Calculated properties

| Formula | Space group | System | Method | Remark | Result |
|---|---|---|---|---|---|
| Ba2RuBO6 | Fm-3m | - | MACE-MPA-0 (machine-learned potential) | not the ground state; without LO-TO splitting | highest optical phonon frequency at Γ 566 1/cm |
| Ca3ZnAl3Cd2 | P-62m | - | TM | - | DOS within ~0.2 eV of E_F 0.400 states/eV per atom |
| rhombohedral ordered SnS₀.₂Se₀.₆Te₀.₂ | R3m | - | hybrid DFT (HSE06) | - | average volume per atom 28 A^3/atom |
| tetragonal PbSiGe₆ | I4̄ | +1% isotropic strain within the (001) plane | DFT (PBEsol) | - | average volume per atom 25 A^3/atom |